Computed values

formula, symmetry, system, functional, remark, result
4H-silicon carbide, -, S_C–Si_C center, HSE06, -, "complex binding energy ((S_C-Si_C)•• from S_C•• + Si_C×, isolated defects minus complex) -0.01 eV; complex binding energy ((S_C-Si_C)• from S_C• + Si_C×, isolated defects minus complex) -0.03 eV; complex binding energy ((S_C-Si_C)× from S_C× + Si_C×, isolated defects minus complex) -0.02 eV"
(201)-oriented Sc2AuGa2 surface, "P4/mbm, #127", "top layer Ga, then Sc", r²SCAN, -, workfunction 4.2 eV
LaInS3, "Pnma, #62", excess electron self-trapped as a small polaron, r²SCAN, no self-trapped carrier was found, trapping energy 0.00 eV
(111)-oriented Y6Al2O surface, "Fm-3m, #225", "top layer half a layer of O, then Y3Al", r²SCAN, -, perpendicular relaxation of the outermost oxygen atoms away from the slab's central plane -0.42 Å